Calculated properties

Fe5V3O12 (C2) by r²SCAN+U → calculated density 4.76 g/cm3, energy relative to the most stable decomposition products 26 meV/atom
CoVO4 (C2/m) by r²SCAN+U+rVV10 → calculated density 4.57 g/cm3, energy relative to the most stable decomposition products 40 meV/atom
NbMn2Fe4Ga6 (Immm) by r2SCAN → calculated density 7.84 g/cm3, energy relative to the most stable decomposition products 49 meV/atom, cohesive energy of the solid 3.91 eV atom⁻¹, density of states at the Fermi level 0.33 per eV per atom
Lu2CSe (R-3m) by r²SCAN+rVV10 → calculated density 10.02 g/cm3, energy relative to the most stable decomposition products -97 meV/atom, cohesive energy of the solid 6.33 eV atom⁻¹